Computed values

hydrogenated amorphous silicon, with 10% H (modelled as H12Si108), reaction Si-H + NH3 → Si-NH2 + H2 of one molecule with one Si-H bond, at one 1.5 Å bond picked for a low transition state, with the attacked Si bonded to H at 1.50, Si at 2.32, Si at 2.36 and Si at 2.37 Å, and the leaving H to 1 Si
functional: r2SCAN+rVV10
remark: this method missed its lab check on reaction energies; a learned potential made the glass; some cells of the glass have a lower form
reaction free energy (25 °C, 1 bar of each gas, by-product in the gas phase): -0.38 eV
reaction free energy (400 °C, 1 bar of each gas, by-product in the gas phase): -0.30 eV
reaction free energy (900 °C, 1 bar of each gas, by-product in the gas phase): -0.24 eV